Within r²SCAN, ReYB2 in Pnma is found to have a net magnetic moment of 0.00 μB/atom. ε-FeO2H was studied in r²SCAN+rVV10, where its formation energy equals -1.48 eV/atom. In experiments on FeO2H (goethite, Pnma), the formation enthalpy is -558.1 kJ/mol (298 K). CaPtAs in P-6m2 was studied in r²SCAN, where its share of sunlight that a flat surface absorbs equals 49 %, its plasmonic quality −ε1/ε2 at 633 nm equals 0.57, its reflectance at 633 nm equals 52 % and its transmittance of daylight through a film 10 nm thick equals 58 %. Within r²SCAN, chalcopyrite FeAgSe2 is found to have a calculated least direct gap of 0.96 eV.